Computed values

* glassy InGaZnO4, O atom (neighbours Ga at 1.84 Å (which has 3 O), Ga at 1.86 Å (4 O), In at 2.18 Å (6 O); 2.9 Å from the defect) at an O vacancy (charge +1; the missing O was bonded to 1 In, 1 Ga and 2 Zn; nearest metals Ga at 1.9 Å, Zn at 2.3 Å, In at 2.4 Å, Zn at 2.4 Å and In at 3.6 Å): HSE06 on r2SCAN geometries (remark: not checked against measurements; a learned potential made the glass; it may ionize in a larger cell; this form is never the stable one in HSE06) ¹⁷O Fermi contact term -47.3 MHz, principal value of A(¹⁷O) with the smallest magnitude -36.4 MHz, principal value of A(¹⁷O) with the second-largest magnitude -36.6 MHz, principal value of A(¹⁷O) with the largest magnitude -68.9 MHz
* a-Ga-Zn-O (cation ratio Ga:Zn = 1:5), O atom (neighbours Ga at 1.81 Å (which has 4 O), Zn at 1.93 Å (3 O), Zn at 2.00 Å (5 O); 2.7 Å from the defect) at interstitial H (charge 0; as H on metal; nearest metals Zn at 1.6 Å, Zn at 1.7 Å, Zn at 2.6 Å, Zn at 2.7 Å and Ga at 3.3 Å): LAK on r2SCAN geometries (remark: a learned potential made the glass; the structure isn't a minimum in HSE06; this form is never the stable one in HSE06) ¹⁷O Fermi contact term -18.5 MHz, principal value of A(¹⁷O) with the smallest magnitude -3.5 MHz, principal value of A(¹⁷O) with the second-largest magnitude -3.8 MHz, principal value of A(¹⁷O) with the largest magnitude -48.3 MHz
* amorphous In-Zn oxide (In:Zn = 1:2), O atom (neighbours Zn at 2.00 Å (which has 4 O), Zn at 2.06 Å (5 O), In at 2.13 Å (5 O), In at 2.19 Å (6 O); H at 2.25 Å; 2.24 Å from the defect) at interstitial H (charge 0; as H on metal; nearest metals Zn at 1.8 Å, Zn at 1.8 Å, Zn at 1.9 Å, Zn at 2.8 Å and In at 3.2 Å): r²SCAN (remark: a learned potential made the glass; this form is never the stable one in HSE06) ¹⁷O Fermi contact term -38.2 MHz, principal value of A(¹⁷O) with the smallest magnitude -20.8 MHz, principal value of A(¹⁷O) with the second-largest magnitude -21.1 MHz, principal value of A(¹⁷O) with the largest magnitude -72.6 MHz
* a-Ga-Zn-O (cation ratio Ga:Zn = 5:1), O atom (neighbours Ga at 1.77 Å (which has 4 O), Ga at 1.85 Å (4 O); 2.72 Å from the defect) at an O vacancy holding one H (charge 0; as H on metal; the missing O was bonded to 3 Ga; nearest metals Ga at 1.7 Å, Ga at 2.2 Å, Ga at 2.3 Å, Zn at 3.2 Å and Ga at 3.5 Å): r²SCAN (remark: not checked against measurements; a learned potential made the glass; this form is never the stable one in HSE06) ¹⁷O Fermi contact term -22.2 MHz, principal value of A(¹⁷O) with the smallest magnitude -13.8 MHz, principal value of A(¹⁷O) with the second-largest magnitude -13.9 MHz, principal value of A(¹⁷O) with the largest magnitude -38.8 MHz